[SevenNet-0+D3(BJ) (machine-learned potential)] monoclinic ordered ZrSe0.25S0.75 (#5): compression modulus = 137 GPa
[PET-OMat-S (machine-learned potential)] orthorhombic BiNb2SbZr2 (#63): compression modulus = 114 GPa
[PET-OMat-S (machine-learned potential)] trigonal CN3Nb3Zr (#156): compression modulus = 284 GPa
[PBEsol] orthorhombic Ni2Sc2Si (#71): compression modulus = 133 GPa
[SOGGA] triclinic SSbTe (#2): compression modulus = 24 GPa
[GFN1-xTB (tight binding)] Co4NiSi10 (I4/mmm): compression modulus = 148 GPa
[PET-OMat-S (machine-learned potential)] V2Pd5 (C2/c): compression modulus = 165 GPa
[PET-OMat-S (machine-learned potential)] orthorhombic Al3CuGe2In2Mg (#38): compression modulus = 56 GPa
[SevenNet-0 (machine-learned potential)] monoclinic Br3Cl3KV2 (#8): compression modulus = 15 GPa
[PBEsol] orthorhombic MoNbW2 (#71): compression modulus = 277 GPa
[PBEsol] Zr5C4 (R-3m): compression modulus = 177 GPa
[PBEsol] Ir3CuAl4 (P4/mmm): compression modulus = 211 GPa